Computed values

We ran rev-vdW-DF2 on the BN(1L)/Ga2Se3(1L) stack (polar Ga2Se3, α-In2Se3 prototype) (√7×√7 on √3×√3 cells, rotated by 11°, the polar layer strained to fit, as the polar layer's dipole switches from away from BN to toward it) (remark: not checked against measurements) and found that its area-normalised change in total energy is 0.49 meV/Å^2, its change in the vacuum electrostatic potential offset V_top − V_bottom is 2.107 V and its change in the atom-averaged electrostatic potential difference V(BN) − V(polar layer) is 1.020 V.

We ran PBEsol on perovskite BaZrO3 with 2 Ca for Ba in 8 formula units (one quasi-random cell, stress-free, space group Pmm2) (remark: not checked against measurements) and found that its min. optical phonon freq. at Γ (40 atoms/cell, no NAC) is 57 1/cm and its highest optical phonon frequency at q = 0 (40-atom cell, no non-analytical correction) is 778 1/cm.

When the reaction O-H* + MoO2Cl2 → O-MoO2Cl* + HCl at a full inhibitor layer of butanethiol (bound by BuSH + OH* → C4H9S* + H2O; 3.0 per nm²) on hydroxylated m-ZrO2(-111) with 4.5 bridging OH/nm² (1.33 nm² periodic slab, gas held at 10 Pa) is calculated with transition-state theory on rev-vdW-DF2//r2SCAN+rVV10 (remark: not checked against measurements; from a constrained structure, not a true saddle; the products lie above the transition state; the separated products may be too high; with estimated vibrations), the log10(r_net / s⁻¹) per site at 400 °C, competing reactions neglected is 3.3.

When Sn-doped monoclinic Hf0.5Zr0.5O2 (P21/c) with 6.25% of cation sites doped and uncompensated O vacancies on 1.56% of O sites (σ = 0, single SQS configuration, Hf15Zr15Sn2O63) is calculated with r2SCAN (remark: not checked against measurements), the direction-averaged clamped-strain static permittivity is 19.5, the mean optical dielectric constant is 4.80, the lowest principal static κ at fixed strain is 16.1, the ε_2^S (static, ε_1^S ≤ ε_2^S ≤ ε_3^S, principal values) is 20.3 and the maximum principal static dielectric constant, strain-clamped is 22.1.

We ran transition-state theory on r2SCAN+rVV10 on the reaction Mo(C6H6)2 → Mo(C6H6)* + C6H6* on bare Co(0001) (0.84 nm² cell, gas at 10 Pa) (remark: this method missed its lab check on sticking probabilities; a higher saddle may lie on the way; a structure isn't fully relaxed; crowded by its periodic images; the adsorbed molecule has a nearly broken bond; the saddle covers only part of the step; with estimated vibrations) and found that its log10(r_net / s⁻¹) per site at 150 °C, competing reactions neglected is 3.6, its log10(r_net / s⁻¹) per site at 250 °C, competing reactions neglected is 4.1, its log10(r_net / s⁻¹) per site at 350 °C, competing reactions neglected is 4.1 and its log10(r_net / s⁻¹) per site at 450 °C, competing reactions neglected is 4.0.

We ran RPBE-D3//r2SCAN+rVV10 on EtOH adsorbed on bare wurtzite ZnO(10-10) (molecular adsorbate, areal density 0.75 nm⁻²) and found that its adsorption energy, negative when adsorption is favourable is -1.46 eV.

We ran harmonic transition-state theory on r2SCAN+rVV10//rev-vdW-DF2 on the elementary step AlH(CH3)2* + * → AlH(CH3)* + CH3* on Al-terminated Al3Ti(110) (remark: the same calculation in rev-vdW-DF2 missed its lab check on barriers; no saddle was found on the path) and found that its log10 k_fwd (s⁻¹) at 200 °C is 12.8, its log10 k_fwd (s⁻¹) at 300 °C is 12.9, its log10 k_fwd (s⁻¹) at 400 °C is 13.0, its lg(k_rev/s⁻¹) at 300 °C, site-normalised, unit coverages is 12.7 and its log₁₀ of the surface reaction probability per collision from the gas phase at 300 °C is 0.0.

We ran r2SCAN + T-matrix and Boltzmann transport on Pt at an interstitial site in diamond cubic Si (#227) (uncharged defects at 1E20/cm3, 300 K, relaxation-time approx.) (remark: this method missed its lab check; rough, as an atom is too loosely held to be harmonic) and found that its ν at 50% cumulative κ_L is 3.2 THz and its phonon MFP at 50% thermal conductivity accumulation is 73 nm.

When a free pair of neutral potassium and yttrium atoms (lowest of the calculated electronic states) is calculated with scalar-relativistic r2SCAN, the highest occupied molecular orbital energy at a separation of 1.2 Å is -3.33 eV, the highest occupied molecular orbital energy at a separation of 1.3 Å is -2.70 eV, the highest occupied molecular orbital energy at a separation of 1.4 Å is -2.78 eV, the highest occupied molecular orbital energy at a separation of 1.5 Å is -2.66 eV, the highest occupied molecular orbital energy at a separation of 1.6 Å is -2.59 eV and the highest occupied molecular orbital energy at a separation of 1.8 Å is -2.50 eV.

We ran TASK on interstitial H near the interface of SiO2 on Si0.75Ge0.25(001) strained to Si (8.3 Å into Si0.75Ge0.25 from interface 1, bonded to 1 Ge + 1 Si at charge +1 and to 1 Si at charge -1) (remark: one site in one model; the same calculation in HSE06 missed its lab check) and found that its Fermi level position above the Si0.75Ge0.25 VBM where the stable charge state changes between +1 and -1 is 0.32 eV.

When Re replacing Si in low quartz (SiO2) (μ_tot(q = 0) = 1 μB, μ_tot(q = -1) = 2 μB, q = -1 in a metastable atomic configuration) is calculated with DD-r2SCAN (remark: a lower electronic state was found; from an extrapolated curve; such barriers missed their lab check, and real ones can be far lower), the ΔE_b for electron capture, q = 0 (classical, from potential energy curves along the configuration coordinate) is 0.39 eV.

We ran HSE06 on a regular In-O bond near the interface of amorphous Al2O3 on bixbyite In2O3(001) (0.6 Å into the bixbyite In2O3 from interface 2, total charge 0, reaction: In-O + H2O → In-OH + H-O) (remark: one path at one site in one model; not checked against measurements) and found that its transition-state energy relative to the isolated neutral site and gas-phase H2O is 1.36 eV and its final-state energy relative to the isolated neutral site and gas-phase H2O is 1.08 eV.

We ran HSE06 on V_O in the a-SiO2/Ru(0001) stack (two Ru(0001) electrodes, O excess of 1.1 nm⁻²) (d = 1.8 Å from the electrode's outermost plane, interface 2, 2 Ru + 1 Si coordination, 10.5×10¹³ cm^-2) (remark: one site in one model; run without spin; only its sign was checked against measurements) and found that its electron Schottky barrier shift (positive if the effective work function rises) is 0.34 eV.

We ran binary-encounter-Bethe (BEB) theory on Hartree-Fock orbitals with an ωB97M-V threshold on gaseous BMe2(OH) (name: hydroxydimethylborane) (remark: not checked against measurements) and found that its rate coefficient for ionization by electron impact (Maxwell–Boltzmann distribution, k_BT_e = 2 eV) is 1e-16 m³/s, its rate coefficient for ionization by electron impact (Maxwell–Boltzmann distribution, k_BT_e = 3 eV) is 1.1e-15 m³/s, its rate coefficient for ionization by electron impact (Maxwell–Boltzmann distribution, k_BT_e = 5 eV) is 8.9e-15 m³/s and its rate coefficient for ionization by electron impact (Maxwell–Boltzmann distribution, k_BT_e = 10 eV) is 5.5e-14 m³/s.

When an O atom (neighbours Ga at 1.85 Å (which has 4 O), Zn at 1.93 Å (4 O), Zn at 1.98 Å (5 O); 2.59 Å from the defect) at interstitial H (charge 0; as H on metal; nearest metals Zn at 1.7 Å, Ga at 2.3 Å, Ga at 2.6 Å, Ga at 2.9 Å and Ga at 3.0 Å) in amorphous 1:2:1 indium-gallium-zinc oxide is calculated with r2SCAN (remark: a learned potential made the glass; this form is never the stable one in HSE06), the isotropic ¹⁷O hyperfine constant a_iso is -17.5 MHz, the ¹⁷O hyperfine tensor eigenvalue closest to zero is -2.2 MHz, the intermediate-magnitude principal value of the ¹⁷O hyperfine tensor is -2.5 MHz and the oxygen-17 principal hyperfine parameter A of largest magnitude is -47.7 MHz.

We ran detailed balance with unit sticking on r2SCAN+rVV10//rev-vdW-DF2 on surface-bound HCl on silicon-terminated C54-TiSi2(111) (remark: the same calculation in rev-vdW-DF2 missed its lab check on binding energies) and found that its lg(k_des/s⁻¹) at T = 200 °C is 11.9, its lg(k_des/s⁻¹) at T = 300 °C is 12.1 and its lg(k_des/s⁻¹) at T = 400 °C is 12.3.

We ran r2SCAN+rVV10 on Y-doped, O-deficient anatase TiO2 (2 Y_Ti + 1 V_O in 12 f.u.) (most stable configuration found, fully relaxed cell, P1 symmetry) (remark: not checked against measurements) and found that its smallest unit-cell parameter is 3.792 Å, its middle value of the three lattice constants is 3.860 Å, its max(a, b, c) is 10.033 Å, its volume per f.u. is 36.72 Å^3 and its maximum displacement d_max from ideal sites is 0.70 Å.

We ran HSE06 on wurtzite-structure AlN with 50% of its cation sites occupied by Er (σ = 0, single SQS configuration, Al24Er24N48) (remark: the same calculation in r2SCAN+rVV10 missed its lab check) and found that its ε_∞,⊥ is 5.12 and its ε∞ (E ∥ c) is 5.31.

We ran LDA on Hf0.5Zr0.5O2 (polar orthorhombic, Pca2_1) co-doped with La on 6.25% and Ga on 6.25% of cation sites, with charge-compensating vacancies on 3.12% of the O sublattice (zero external stress, one Hf14Zr14La2Ga2O62 SQS supercell, one domain, index 1 for the long axis and 3 for the polar axis, pointing along P relative to fluorite) (remark: not checked against measurements) and found that its second-order elastic constant C44 is 80 GPa, its second-order elastic constant C55 is 76 GPa and its second-order elastic constant C66 is 104 GPa.

When the gas-phase ion-pair formation e⁻ + TiCl(OEt) → Ti(OEt)⁺ + Cl⁻ + e⁻ is calculated with B2GP-PLYP-D3(BJ)//ωB97X-D3(BJ) (remark: not checked against measurements), the 0 K thermochemical limit for the reaction is 7.78 eV.

We ran r2SCAN on an O atom (neighbours Ga at 1.93 Å (which has 5 O), Zn at 1.96 Å (4 O), Zn at 2.02 Å (4 O), In at 2.20 Å (4 O); 3.29 Å from the defect) at an O vacancy holding one H (charge -1; as H on metal; the missing O was bonded to 3 In; nearest metals In at 1.8 Å, In at 2.0 Å, In at 2.5 Å, Zn at 2.6 Å and In at 3.6 Å) in amorphous 3:1:1 indium-gallium-zinc oxide (remark: such values missed their lab check; a learned potential made the glass; metals trap two of the electrons, and in HSE06 such forms are almost never as stable as charge +1) and found that its ¹⁷O quadrupole coupling constant (C_Q) is -2.98 MHz and its EFG asymmetry parameter η is 0.16.

We ran HSE06-D3(BJ)//r2SCAN+rVV10 on the reaction [C4H10O3P]* + Ru(tmm)(CO)3 → [C4H10O3P]Ru(tmm)(CO)2* + CO (Ru(tmm)(CO)3 = tricarbonyl(trimethylenemethane)ruthenium) at a full inhibitor layer of butylphosphonic acid (bound by BuPO3H2 + OH* → PC4H10O3* + H2O; 1.4 per nm²), less one molecule per cell, on amorphous WO3 with 4.1 OH/nm² (model of the native oxide on W) (1.46 nm² surface unit cell) (remark: not checked against measurements; an unconfirmed saddle; one patch of a glass that a learned potential made) and found that its transition-state energy relative to the separated reactants is 1.49 eV and its activation energy E_a referenced to the adsorbed state is 2.35 eV.

When MoOCl4 adsorbed on a full inhibitor layer of bis(dimethylamino)dimethylsilane (bound by SiMe2(NMe2)2 → SiC4H12N* + C2H6N*; 1.1 per nm²), less one molecule per cell, on clean TiN (100) facet (1.78 nm² periodic slab, gas held at 10 Pa) is calculated with transition-state theory on optB88-vdW//r2SCAN+rVV10 (remark: not checked against measurements; its electronic state is in doubt; with estimated vibrations), the log10 of the equilibrium fractional coverage of the molecular (non-dissociated) precursor state at 400 °C, ignoring its reactions is 0.0.

When an In atom (neighbours O at 2.01, 2.14 and 2.23 Å; nearest metal Zn at 2.61 Å; 2.96 Å from the defect) with the most spin in its sphere at an O vacancy holding one H (charge 0; as H on metal; the missing O was bonded to 3 In and 1 Ga; nearest metals Ga at 1.9 Å, In at 2.6 Å, In at 2.6 Å, In at 3.2 Å and Ga at 3.2 Å) in amorphous InGaZnO4 with a low mass density of 5.53 g cm⁻³ is calculated with r2SCAN (remark: not checked against measurements; a learned potential made the glass; this method's Ga and In couplings were 30 to 70% too small in two measured radicals; the isotropic part lacks core polarization; this form is never the stable one in HSE06), the ¹¹⁵In isotropic hyperfine coupling constant is 4494 MHz, the principal value of A(¹¹⁵In) with the smallest magnitude is 4396 MHz, the middle eigenvalue of the In-115 hyperfine matrix (ordered by magnitude) is 4401 MHz and the largest-magnitude principal value of the ¹¹⁵In hyperfine tensor is 4684 MHz.